Computed values

Within r2SCAN with HSE06's shift, melt-quenched amorphous Hf0.5Y0.5O0.768N0.654 (remark: a learned potential made the glass) is found to have a calculated Tauc bandgap E_g of 3.19 eV and a refractive index at a wavelength of 633 nm of 2.354.
Within r2SCAN with HSE06's shift, melt-quenched amorphous Si0.72Ca0.17Y0.11O1.021N0.503 (remark: a learned potential made the glass) is found to have a calculated Tauc bandgap E_g of 5.16 eV and a refractive index at a wavelength of 633 nm of 1.750.
Within r2SCAN with HSE06's shift, melt-quenched amorphous 67.5TiO2–32.5Ta2O5 (mol%) (remark: a learned potential made the glass) is found to have a calculated Tauc bandgap E_g of 4.21 eV and a refractive index at a wavelength of 633 nm of 2.258.
Within r2SCAN with HSE06's shift, melt-quenched amorphous La0.54Hf0.46O1.368N0.241 (remark: a learned potential made the glass) is found to have a calculated Tauc bandgap E_g of 4.01 eV and a refractive index at a wavelength of 633 nm of 2.170.
melt-quenched amorphous 57.1SiO2–37CaO–5.8Al2O3 (mol%) was studied in r2SCAN with HSE06's shift (remark: a learned potential made the glass), where its calculated Tauc bandgap E_g equals 6.36 eV and its refractive index at a wavelength of 633 nm equals 1.605.
Within r2SCAN with HSE06's shift, melt-quenched amorphous 63.4ZrO2–27.3BaO–9.3Nb2O5 (mol%) (remark: a learned potential made the glass) is found to have a calculated Tauc bandgap E_g of 4.85 eV and a refractive index at a wavelength of 633 nm of 2.040.
melt-quenched amorphous 76.1SiO2–8.7P2O5–15.2MgO (mol%) was studied in r2SCAN with HSE06's shift (remark: a learned potential made the glass), where its calculated Tauc bandgap E_g equals 7.18 eV and its refractive index at a wavelength of 633 nm equals 1.497.
Within r2SCAN with HSE06's shift, melt-quenched amorphous 55.2Ta2O5–27.2TiO2–12.8WO3–4.8Bi2O3 (mol%) (remark: a learned potential made the glass) is found to have a calculated Tauc bandgap E_g of 4.24 eV and a refractive index at a wavelength of 633 nm of 2.184.
melt-quenched amorphous 78.8HfO2–14.5Al2O3–6.7Ta2O5 (mol%) was studied in r2SCAN with HSE06's shift (remark: a learned potential made the glass), where its calculated Tauc bandgap E_g equals 5.31 eV and its refractive index at a wavelength of 633 nm equals 2.012.
melt-quenched amorphous 90.6TiO2–4.2Ta2O5–5.2GeO2 (mol%) was studied in r2SCAN with HSE06's shift (remark: a learned potential made the glass), where its calculated Tauc bandgap E_g equals 4.04 eV and its refractive index at a wavelength of 633 nm equals 2.388.
amorphous Hf48Zr28Mg24 oxide was studied in r2SCAN with HSE06's shift (remark: a learned potential made the glass), where its calculated Tauc bandgap E_g equals 5.35 eV and its refractive index at a wavelength of 633 nm equals 2.058.
amorphous La80Si20 oxide was studied in r2SCAN with HSE06's shift (remark: a learned potential made the glass), where its calculated Tauc bandgap E_g equals 5.27 eV and its refractive index at a wavelength of 633 nm equals 1.993.
melt-quenched amorphous 32.5In2O3–49SnO2–18.5SiO2 (mol%) was studied in r2SCAN with HSE06's shift (remark: a learned potential made the glass), where its calculated Tauc bandgap E_g equals 2.42 eV and its refractive index at a wavelength of 633 nm equals 2.008.
melt-quenched amorphous Si0.63Al0.37O1.232N0.389 was studied in r2SCAN with HSE06's shift (remark: a learned potential made the glass), where its calculated Tauc bandgap E_g equals 5.71 eV and its refractive index at a wavelength of 633 nm equals 1.666.
Within r2SCAN with HSE06's shift, melt-quenched amorphous Zr0.67Lu0.33O0.734N0.734 (remark: a learned potential made the glass) is found to have a calculated Tauc bandgap E_g of 3.16 eV and a refractive index at a wavelength of 633 nm of 2.491.
Within r2SCAN with HSE06's shift, melt-quenched amorphous La0.71Al0.2Si0.09O1.367N0.119 (remark: a learned potential made the glass) is found to have a calculated Tauc bandgap E_g of 4.21 eV and a refractive index at a wavelength of 633 nm of 2.022.
Within r2SCAN with HSE06's shift, melt-quenched amorphous Si28Ge5Se46Te21 (remark: a learned potential made the glass; this method failed a lab check: Tauc gap, between like materials) is found to have a calculated Tauc bandgap E_g of 1.65 eV.
Within r2SCAN with HSE06's shift, melt-quenched amorphous As41Ge28Se31 (remark: a learned potential made the glass; this method failed a lab check: Tauc gap, between like materials) is found to have a calculated Tauc bandgap E_g of 0.988 eV.
melt-quenched amorphous As29Se71 was studied in r2SCAN with HSE06's shift (remark: a learned potential made the glass; this method failed a lab check: Tauc gap, between like materials), where its calculated Tauc bandgap E_g equals 1.55 eV.
Within r2SCAN with HSE06's shift, melt-quenched amorphous 92.5SiO2–7.5Li2O (mol%) (remark: a learned potential made the glass) is found to have a calculated Tauc bandgap E_g of 7.30 eV and a refractive index at a wavelength of 633 nm of 1.499.
amorphous Zr80Al20 oxynitride with 44% N was studied in r2SCAN with HSE06's shift (remark: a learned potential made the glass), where its calculated Tauc bandgap E_g equals 3.16 eV and its refractive index at a wavelength of 633 nm equals 2.444.
Within r2SCAN with HSE06's shift, melt-quenched amorphous 62.5SiO2–13.6B2O3–23.9TiO2 (mol%) (remark: a learned potential made the glass) is found to have a calculated Tauc bandgap E_g of 5.01 eV and a refractive index at a wavelength of 633 nm of 1.606.
Within r2SCAN with HSE06's shift, melt-quenched amorphous As47Te37Se16 (remark: a learned potential made the glass; this method failed a lab check: Tauc gap, between like materials) is found to have a calculated Tauc bandgap E_g of 0.812 eV.
amorphous Ta50Nb31Hf19 oxide was studied in r2SCAN with HSE06's shift (remark: a learned potential made the glass), where its calculated Tauc bandgap E_g equals 4.45 eV and its refractive index at a wavelength of 633 nm equals 2.092.
amorphous Hf54Al21Nb16Si9 oxide was studied in r2SCAN with HSE06's shift (remark: a learned potential made the glass), where its calculated Tauc bandgap E_g equals 4.47 eV and its refractive index at a wavelength of 633 nm equals 1.994.
Within r2SCAN with HSE06's shift, melt-quenched amorphous 63Al2O3–29Y2O3–8P2O5 (mol%) (remark: a learned potential made the glass) is found to have a calculated Tauc bandgap E_g of 6.09 eV and a refractive index at a wavelength of 633 nm of 1.747.
Within r2SCAN with HSE06's shift, melt-quenched amorphous 43.9Nb2O5–56.1TiO2 (mol%) (remark: a learned potential made the glass) is found to have a calculated Tauc bandgap E_g of 4.13 eV and a refractive index at a wavelength of 633 nm of 2.298.
amorphous Hf68Zr32 oxynitride with 11% N was studied in r2SCAN with HSE06's shift (remark: a learned potential made the glass), where its calculated Tauc bandgap E_g equals 3.96 eV and its refractive index at a wavelength of 633 nm equals 2.225.
amorphous Si59Sr23Al18 oxide was studied in r2SCAN with HSE06's shift (remark: a learned potential made the glass), where its calculated Tauc bandgap E_g equals 6.51 eV and its refractive index at a wavelength of 633 nm equals 1.557.
melt-quenched amorphous Ge29Se71 was studied in r2SCAN with HSE06's shift (remark: a learned potential made the glass; this method failed a lab check: Tauc gap, between like materials), where its calculated Tauc bandgap E_g equals 1.69 eV.
melt-quenched amorphous 67.5HfO2–23.8Ta2O5–8.6Al2O3 (mol%) was studied in r2SCAN with HSE06's shift (remark: a learned potential made the glass), where its calculated Tauc bandgap E_g equals 4.79 eV and its refractive index at a wavelength of 633 nm equals 2.072.
melt-quenched amorphous 83.3SnO2–12.5ZrO2–4.2In2O3 (mol%) was studied in r2SCAN with HSE06's shift (remark: a learned potential made the glass), where its calculated Tauc bandgap E_g equals 2.65 eV and its refractive index at a wavelength of 633 nm equals 2.073.